Computed values

| compound | case | functional | remark | aluminum 2p3/2 core-electron binding energy shift (ΔCEBE) from the same level in the substrate [eV] | initial-state Al 2p3/2 chemical shift referenced to the substrate signal [eV] |
|---|---|---|---|---|---|
| AlN (0001) face with adsorbed fluorine (F/top-layer Al atomic ratio = 0.75) | surface Al atom (bonded to 3 N, and to N of the adsorbate; 1.7 Å below the adsorbate-free surface's top heavy atom) beside intact adsorbed HNMe2, adsorbed at a surface density of 1.00 × 10¹⁴ per cm² | r²SCAN ΔSCF on r²SCAN+rVV10 geometries | its lab check passed, but had no case like this; the slab has an unscreened polarization field; the slab's own field lowers the top's lines by roughly 0.55 eV against the substrate's; a bond of the surface opens | 0.10 | -0.05 |